We ran r2SCAN+rVV10 on Cs3CdCl5 in I4/mcm and found that its F_vib including zero-point energy at 50 K is 17 meV atom⁻¹, its F_vib including zero-point energy at 100 K is 7 meV atom⁻¹, its F_vib including zero-point energy at 200 K is -26 meV atom⁻¹, its F_vib including zero-point energy at 298 K is -71 meV atom⁻¹, its F_vib including zero-point energy at 600 K is -253 meV atom⁻¹ and its F_vib including zero-point energy at 1000 K is -554 meV atom⁻¹.

We ran r²SCAN on ScHf4N5 in I4/m and found that its F_vib including zero-point energy at 50 K is 62 meV atom⁻¹, its F_vib including zero-point energy at 100 K is 60 meV atom⁻¹, its F_vib including zero-point energy at 200 K is 50 meV atom⁻¹, its F_vib including zero-point energy at 298 K is 32 meV atom⁻¹, its F_vib including zero-point energy at 600 K is -59 meV atom⁻¹ and its F_vib including zero-point energy at 1000 K is -235 meV atom⁻¹.

When RbScCr2O8 in C2/m is calculated with r²SCAN, the F_vib including zero-point energy at 50 K is 72 meV atom⁻¹, the F_vib including zero-point energy at 100 K is 69 meV atom⁻¹, the F_vib including zero-point energy at 200 K is 55 meV atom⁻¹, the F_vib including zero-point energy at 298 K is 34 meV atom⁻¹, the F_vib including zero-point energy at 600 K is -65 meV atom⁻¹ and the F_vib including zero-point energy at 1000 K is -250 meV atom⁻¹.

We ran r²SCAN on BeZnSi2As4 in I-4 and found that its F_vib including zero-point energy at 50 K is 47 meV atom⁻¹, its F_vib including zero-point energy at 100 K is 45 meV atom⁻¹, its F_vib including zero-point energy at 200 K is 32 meV atom⁻¹, its F_vib including zero-point energy at 298 K is 9 meV atom⁻¹, its F_vib including zero-point energy at 600 K is -99 meV atom⁻¹ and its F_vib including zero-point energy at 1000 K is -301 meV atom⁻¹.

We ran r²SCAN on Ni5Ge3 in C2/c and found that its F_vib including zero-point energy at 50 K is 33 meV atom⁻¹, its F_vib including zero-point energy at 100 K is 30 meV atom⁻¹, its F_vib including zero-point energy at 200 K is 12 meV atom⁻¹, its F_vib including zero-point energy at 298 K is -16 meV atom⁻¹, its F_vib including zero-point energy at 600 K is -145 meV atom⁻¹ and its F_vib including zero-point energy at 1000 K is -374 meV atom⁻¹.

When PbGaO(BO3) in Pnma is calculated with r²SCAN, the F_vib including zero-point energy at 50 K is 84 meV atom⁻¹, the F_vib including zero-point energy at 100 K is 82 meV atom⁻¹, the F_vib including zero-point energy at 200 K is 73 meV atom⁻¹, the F_vib including zero-point energy at 298 K is 56 meV atom⁻¹, the F_vib including zero-point energy at 600 K is -27 meV atom⁻¹ and the F_vib including zero-point energy at 1000 K is -189 meV atom⁻¹.

We ran r2SCAN+U on FeAu3O6 in C2/m and found that its F_vib including zero-point energy at 50 K is 66 meV atom⁻¹, its F_vib including zero-point energy at 100 K is 64 meV atom⁻¹, its F_vib including zero-point energy at 200 K is 53 meV atom⁻¹, its F_vib including zero-point energy at 298 K is 35 meV atom⁻¹, its F_vib including zero-point energy at 600 K is -58 meV atom⁻¹ and its F_vib including zero-point energy at 1000 K is -235 meV atom⁻¹.

We ran r2SCAN+rVV10 on MgPTe3 in C2/m and found that its F_vib including zero-point energy at 50 K is 29 meV atom⁻¹, its F_vib including zero-point energy at 100 K is 22 meV atom⁻¹, its F_vib including zero-point energy at 200 K is -2 meV atom⁻¹, its F_vib including zero-point energy at 298 K is -38 meV atom⁻¹, its F_vib including zero-point energy at 600 K is -188 meV atom⁻¹ and its F_vib including zero-point energy at 1000 K is -448 meV atom⁻¹.

When BaCuV2O7 in Pnma is calculated with r²SCAN, the F_vib including zero-point energy at 50 K is 69 meV atom⁻¹, the F_vib including zero-point energy at 100 K is 67 meV atom⁻¹, the F_vib including zero-point energy at 200 K is 56 meV atom⁻¹, the F_vib including zero-point energy at 298 K is 37 meV atom⁻¹, the F_vib including zero-point energy at 600 K is -56 meV atom⁻¹ and the F_vib including zero-point energy at 1000 K is -234 meV atom⁻¹.

We ran r²SCAN on InAlN2 in Pna21 and found that its F_vib including zero-point energy at 50 K is 80 meV atom⁻¹, its F_vib including zero-point energy at 100 K is 79 meV atom⁻¹, its F_vib including zero-point energy at 200 K is 72 meV atom⁻¹, its F_vib including zero-point energy at 298 K is 58 meV atom⁻¹, its F_vib including zero-point energy at 600 K is -15 meV atom⁻¹ and its F_vib including zero-point energy at 1000 K is -167 meV atom⁻¹.

We ran r2SCAN+U+rVV10 on Fe2(C2O4)(HPO4)2·2H2O in P-1 and found that its F_vib including zero-point energy at 50 K is 148 meV atom⁻¹, its F_vib including zero-point energy at 100 K is 147 meV atom⁻¹, its F_vib including zero-point energy at 200 K is 141 meV atom⁻¹, its F_vib including zero-point energy at 298 K is 130 meV atom⁻¹, its F_vib including zero-point energy at 600 K is 69 meV atom⁻¹ and its F_vib including zero-point energy at 1000 K is -57 meV atom⁻¹.

We ran r²SCAN on KFe2S3 in Cmcm and found that its F_vib including zero-point energy at 50 K is 36 meV atom⁻¹, its F_vib including zero-point energy at 100 K is 32 meV atom⁻¹, its F_vib including zero-point energy at 200 K is 13 meV atom⁻¹, its F_vib including zero-point energy at 298 K is -16 meV atom⁻¹, its F_vib including zero-point energy at 600 K is -148 meV atom⁻¹ and its F_vib including zero-point energy at 1000 K is -380 meV atom⁻¹.